Simulation summary

GGA-PBEsol run on Rh5Pt2(100) surface (space group No. 139), 5.4 Å slab (remark: doubtful: the cells may differ in a second way, such as a distortion that only some of them made, so their differences needn't come from the stated change) finished: N(E) within ~0.2 eV of EF = 1.929 states/eV per atom
MS-PBEl run on Hf3Ir2RhAl3 (space group P-62m), (10-10) surface, 12.4 Å film finished: N(E) within ~0.2 eV of EF = 0.624 states/eV per atom
r²SCAN run on InAl7P4As4 (space group No. 6) finished: unit-cell parameter a = 6.878 Å, lattice parameter b = 3.972 Å, c-axis length = 13.06 Å
GGA-PBEsol run on beta-rubidium silanide finished: calculated lowest direct bandgap = 2.106 eV